First-principles data

Br/Al(100) with 9.4 Br atoms nm⁻² adsorbed on the originally clean surface, removal of one surface atom as AlBr(g), 1.27 nm² cell by RPBE//r2SCAN+rVV10 (remark: not checked against measurements; a rebuilt layer, which a real surface needn't reach; an upper bound) → E$_{removal}$ (easiest site found, any ligands from the surface) 1.39 eV
fluorinated monoclinic HfO2(001), with 7.6 bridging F per nm², after adsorbing 1.9 HF per nm², removal of one surface atom as HfF4(g), 1.05 nm² cell by rev-vdW-DF2//r2SCAN+rVV10 (remark: not checked against measurements; an upper bound; the starting surface has a lower form) → E$_{removal}$ (easiest site found, any ligands from the surface) 4.55 eV
initially clean Si(111)-(2×2) adatom–rest-atom surface after adsorption of 10.4 F atoms per nm², removal of one surface atom as SiF4(g), 1.53 nm² cell by RPBE//r2SCAN+rVV10 (remark: not checked against measurements; a rebuilt layer, which a real surface needn't reach; an upper bound) → E$_{removal}$ (easiest site found, any ligands from the surface) 1.35 eV
O/Ta(110) with 19.6 O atoms nm⁻² adsorbed on the originally clean surface, removal of one surface atom as Ta(g), 0.92 nm² cell by rev-vdW-DF2//r2SCAN+rVV10 (remark: not checked against measurements; a rebuilt layer, which a real surface needn't reach; an upper bound) → E$_{removal}$ (easiest site found, any ligands from the surface) 8.63 eV
4H-SiC(11-20) with 18.6 F per nm² adsorbed onto the initially bare surface, removal of one surface atom as CF4(g), 1.07 nm² cell by RPBE//r2SCAN+rVV10 (remark: not checked against measurements; a rebuilt layer, which a real surface needn't reach; an upper bound) → E$_{removal}$ (easiest site found, any ligands from the surface) 5.25 eV
NH$_{2}$/NH-bearing a-Si$_{3}$N$_{4}$ + 3.4 HCl(ads)/nm² in a rearranged geometry, removal of one surface atom as NH3(g), 1.16 nm² cell by r2SCAN+rVV10 (remark: not checked against measurements; a rebuilt layer, which a real surface needn't reach; an upper bound; one patch of a glass that a learned potential made; the starting surface has a lower form) → E$_{removal}$ (easiest site found, any ligands from the surface) 1.35 eV
Si$_{0.5}$Ge$_{0.5}$(100)-(2×1), one H per dimer atom, with 2.4 HCl nm⁻² adsorbed, removal of one surface atom as GeH2(g), 1.23 nm² cell by r2SCAN+rVV10 (remark: not checked against measurements; a rebuilt layer, which a real surface needn't reach; an upper bound; one random arrangement of the alloy) → E$_{removal}$ (easiest site found, any ligands from the surface) 3.22 eV
structurally rearranged, initially clean (001) face of monoclinic ZrO$_{2}$ with 8.4 oxygen atoms per square nanometer each replaced by 2 F, removal of one surface atom as ZrF4(g), 1.07 nm² cell by r2SCAN+rVV10 (remark: not checked against measurements; a rebuilt layer, which a real surface needn't reach; an upper bound) → E$_{removal}$ (easiest site found, any ligands from the surface) 3.63 eV